With PBEsol, we obtain for a neutral Ta vacancy in 2H-TaS2 in P63/mmc (24-atom cell, S-rich) (remark: doubtful: it includes the strain energy of another functional's geometry) a formation energy E<sub>f</sub> of 1.95 eV.
With PBEsol, we obtain for a neutral Mg vacancy defect in MgLaGa in P31m (27-site supercell, all Δμ = 0 relative to the elemental phases) a formation energy E<sub>f</sub> of 1.54 eV.
With MACE-MPA-0 (machine-learned potential), we obtain for a neutral Se-on-Pt antisite in PtSeTe in P3m1 (27-site supercell, all Δμ = 0 relative to the elemental phases) a formation energy E<sub>f</sub> of 1.40 eV.
With PBE+D3(BJ), we obtain for a neutral S vacancy defect in Ti<sub>2</sub>ZrSSe<sub>5</sub> in P3m1 (36-site supercell, all Δμ = 0 relative to the elemental phases) a formation energy E<sub>f</sub> of 3.76 eV.
With PBEsol, we obtain for a neutral Si vacancy defect (next to 3 Si and 1 Sn) in SnSi<sub>3</sub> in R-3m (Si-rich limit, 32-atom supercell) (remark: doubtful: a label or description may not fit the structure that was computed) a formation energy E<sub>f</sub> of 0.77 eV.
With PET-MAD-S 1.6+D3(BJ) (machine-learned potential), we obtain for a neutral O self-interstitial in cassiterite (SnO<sub>2</sub>) (Sn-rich limit, 24-atom supercell) a formation energy E<sub>f</sub> of 5.41 eV.
Calculations on a neutral S-on-W antisite (site 2 of 2) in VW2NbS8 in P3m1 (36-atom cell, from the pure elements) with PBE (remark: doubtful: it includes the strain energy of another functional's geometry) yield a formation energy E<sub>f</sub> of 5.73 eV.
Calculations on a neutral Li interstitial in Se in P3<sub>1</sub>21 (27-site supercell, all Δμ = 0 relative to the elemental phases) with PBE+D3(BJ) yield a formation energy E<sub>f</sub> of -0.57 eV.
Calculations on a neutral Sb vacancy defect (site 2 of 2) in In<sub>3</sub>Sb<sub>2</sub>As in P2<sub>1</sub> (24-site supercell, all Δμ = 0 relative to the elemental phases) with PBE yield a formation energy E<sub>f</sub> of 1.93 eV.
With TPSS, we obtain for a neutral H interstitial in Ga2AlInO6 in R3 (40-atom cell, from the pure elements) (remark: doubtful: it includes the strain energy of another functional's geometry) a formation energy E<sub>f</sub> of 2.35 eV.
Calculations on a neutral Sn-on-Si antisite in SnSiO4 in P-421m (24-atom cell, from the pure elements) with SevenNet-l3i5 (machine-learned potential) yield a formation energy E<sub>f</sub> of 3.36 eV.
With MACE-MPA-0+D3(BJ) (machine-learned potential), we obtain for a neutral Ge vacancy defect in Zn<sub>2</sub>SnGeO<sub>6</sub> in R3 (40-site supercell, all Δμ = 0 relative to the elemental phases) a formation energy E<sub>f</sub> of 9.77 eV.
With PET-MAD-S 1.6 (machine-learned potential), we obtain for a neutral Si vacancy defect (3-fold site) in FePtSi<sub>4</sub> in R-3m (24-site supercell, all Δμ = 0 relative to the elemental phases) a formation energy E<sub>f</sub> of 1.99 eV.
Calculations on a neutral Hf-on-Zr antisite in HfZrO4 in P-4m2 (24-atom cell, from the pure elements) with SevenNet-0 (machine-learned potential) yield a formation energy E<sub>f</sub> of -0.61 eV.
With PBE+D3(BJ), we obtain for a neutral Mo vacancy defect in WMoS<sub>3</sub>Se in P3m1 (24-site supercell, all Δμ = 0 relative to the elemental phases) a formation energy E<sub>f</sub> of 5.83 eV.
Calculations on a neutral In vacancy defect (site 3 of 3) in In<sub>5</sub>AlSb<sub>6</sub> in Pmm2 (24-site supercell, all Δμ = 0 relative to the elemental phases) with MACE-MPA-0 (machine-learned potential) yield a formation energy E<sub>f</sub> of 1.30 eV.
Calculations on a neutral Si vacancy defect (next to 4 Si and 4 Zr) in ZrSi<sub>2</sub> in Cmcm (Si-rich limit, 54-atom supercell) with SevenNet-0 (machine-learned potential) yield a formation energy E<sub>f</sub> of 1.60 eV.
With r2SCAN, we obtain for a neutral B interstitial in antifluorite Mg<sub>2</sub>Ge (Mg-rich limit, 24-atom supercell) (remark: doubtful: it includes the strain energy of another functional's geometry) a formation energy E<sub>f</sub> of 3.41 eV.
Calculations on a neutral Hf vacancy defect (site 1 of 2) in HfC in P6<sub>3</sub>mc (C-rich limit, 32-atom supercell) with PET-OMat-S (machine-learned potential) (remark: doubtful: it relaxed to a cell whose proportions differ from the given one's by over 8%) yield a formation energy E<sub>f</sub> of 7.26 eV.
Calculations on a neutral Zr interstitial in ZrAs in Fm-3m (32-atom cell, Zr-rich) with PBE (remark: doubtful: it includes the strain energy of another functional's geometry) yield a formation energy E<sub>f</sub> of 7.10 eV.
Calculations on a neutral N vacancy defect (site 2 of 4) in Ge<sub>3</sub>Si<sub>3</sub>N<sub>8</sub> in Imm2 (28-site supercell, all Δμ = 0 relative to the elemental phases) with PBE+D3 (remark: doubtful: it includes the strain energy of another functional's geometry) yield a formation energy E<sub>f</sub> of 3.25 eV.
With PET-OMat-S (machine-learned potential), we obtain for a neutral Al vacancy defect (site 2 of 6) in Ru<sub>3</sub>CoAl<sub>6</sub> in P3m1 (30-site supercell, all Δμ = 0 relative to the elemental phases) a formation energy E<sub>f</sub> of 3.13 eV.
With PBE, we obtain for a neutral C vacancy defect in LaB<sub>4</sub>C<sub>2</sub> in Amm2 (28-site supercell, all Δμ = 0 relative to the elemental phases) a formation energy E<sub>f</sub> of -0.08 eV.
With PET-OMat-S (machine-learned potential), we obtain for a neutral H interstitial in fcc Rh (27-site supercell, all Δμ = 0 relative to the elemental phases) a formation energy E<sub>f</sub> of 0.18 eV.